Calculations on CH adsorbed on O-precovered Ru(0001) with 11.8 O atoms per nm² (simulation cell of 1.02 nm² in the surface plane) with rev-vdW-DF2 yield a shortest C-Ru distance (adsorbate C, surface Ru) of 1.99 Å and an internal C-H bond length of the adsorbate of 1.10 Å.